Calculated properties

| Compound | Space group | Case | Functional | Result |
|---|---|---|---|---|
| Ti3Sb | Cmcm | - | AM05 | N(E) within ~0.4 eV of EF 1.141 states/eV per atom |
| RuPtCoNi2Al3 | R3m | periodic 1/1 multilayer | DFT-LDA | N(E) within ~0.4 eV of EF 0.810 states/eV per atom; spin polarisation near the Fermi level -30.97 %; maximum spin magnetic moment on a single atom 1.327 μ_B |
| HgGeSb2 | I-42d | - | DFT (PBEsol) | N(E) within ~0.4 eV of EF 0.129 states/eV per atom |
| Ir2Co3 | I4/mmm | - | MGGAC | N(E) within ~0.4 eV of EF 0.916 states/eV per atom; spin polarisation near the Fermi level -28.21 %; maximum spin magnetic moment on a single atom 2.101 μ_B |
| Sc4Mn2Fe2Si3Ge | Pm | periodic 2/2 multilayer | BEEF-vdW | N(E) within ~0.4 eV of EF 0.926 states/eV per atom; spin polarisation near the Fermi level -12.83 %; maximum spin magnetic moment on a single atom 2.634 μ_B |
| Ca2Pd2In | Immm | - | vdW-DF-C09 | N(E) within ~0.4 eV of EF 0.535 states/eV per atom |
| Ti2CO | P4/mmm | - | DFT (PBEsol) | N(E) within ~0.4 eV of EF 0.445 states/eV per atom |
| Ir2Rh4Al3Ga3 | Pmmm | periodic 2/2 multilayer | HSE06 hybrid DFT | N(E) within ~0.4 eV of EF 0.244 states/eV per atom |